First-principles data

Crystal; Symmetry; System; Functional; Remark; Result
alpha-quartz SiO2; P3221; C on Si's site next to interstitial H, charge -1, atom: C with 1 H at 1.09 Å and 3 O at 1.40 to 1.41 Å, part of the defect; HSE06 ΔSCF on r²SCAN geometries; such values missed their lab check; core-level C 1s binding-energy shift (relative to C on Si's site at charge 0) -3.99 eV
bare Ru(0001) surface; -; "C atom (bonded to 2 H and 2 C; one of 2 alike) of intact adsorbed butanal, coverage 0.99 per nm²"; RPBE ΔSCF on r²SCAN+rVV10 geometries; not checked against measurements; core-level C 1s binding-energy shift (relative to C bonded to 2 H and 2 C in gaseous butanal, 1.50 and 1.52 Å from its heavy neighbours, after adding the adsorbate-free surface's work function) -1.49 eV
hydroxylated (-111) surface of monoclinic HfO₂ with 2.3 terminal and 2.3 bridging OH groups per nm²; -; "C atom (in C6H16HfN2; bonded to 3 H and N; C-N 1.45 Å) of the adsorbed product of the step O-H* + O-Hf(NEtMe)3* → (O)2Hf(NEtMe)2* + HNEtMe (earlier: Hf(NEtMe)4 binds at O-H and loses NEtMe as HNEtMe), coverage 0.76 per nm²"; PBEsol ΔSCF on r²SCAN+rVV10 geometries; "not checked against measurements; the product may have lower forms"; core-level C 1s binding-energy shift (relative to C bonded to 3 H and N in gaseous Hf(NEtMe)4) -0.15 eV
bare Mo(110) surface; -; C atom (bonded to 3 H and C) of intact adsorbed BuOH, coverage 0.89 per nm²; r²SCAN ΔSCF on r²SCAN+rVV10 geometries; "not checked against measurements; the hole is probably overscreened in this small cell"; "core-level C 1s binding-energy shift (relative to C bonded to 3 H and C in gaseous BuOH, after adding the adsorbate-free surface's work function) -0.92 eV; final-state (screening) part of the C 1s shift (relative to C bonded to 3 H and C in gaseous BuOH, after adding the adsorbate-free surface's work function) -2.08 eV"